r2SCAN meta-GGA run on AgGa6Sn (space group P4/mmm, tetragonal), Cu_Ag defect, 1 in every 4 substituted finished: substitution energy = 0.10 eV
HSE06 hybrid DFT run on Cd3ZnSe2Te2 (space group Pmm2), In substituting for Cd (site 1 of 3), 1 in 12 finished: substitution energy = 1.15 eV
rev-vdW-DF2 run on Ga2PSb (space group I-42d), As substituting for P, 1 in 10 (remark: doubtful: it includes the strain energy of another functional's geometry) finished: substitution energy = 0.14 eV
SevenNet-0 (machine-learned potential) run on Zr3SiO8 (space group I-42m, tetragonal), F_O defect (4-fold site), 1 in every 32 substituted finished: substitution energy = -0.07 eV
r2SCAN+SOC run on In2AsSb (space group P1), Se substituting for Sb (site 1 of 2), 1 in 8 (remark: doubtful: it includes the strain energy of another functional's geometry) finished: substitution energy = -0.33 eV
HSE06 hybrid DFT run on Ge2Bi2Te5 (space group R3m), Cd substituting for Bi (site 2 of 2), 1 in 8 (remark: doubtful: it includes the strain energy of another functional's geometry) finished: substitution energy = -0.32 eV
PET-MAD-S 1.6 (machine-learned potential) run on Ti2Sn3S6Se4 (space group P-1, triclinic), N_S defect (next to 1 Ti), 1 in every 12 substituted (remark: doubtful: it includes the strain energy of another functional's geometry) finished: substitution energy = 1.94 eV
rVV10 run on HfPd3Te7Se (space group P3m1, trigonal), Ni_Pd defect (site 3 of 3), 1 in every 9 substituted finished: substitution energy = 0.26 eV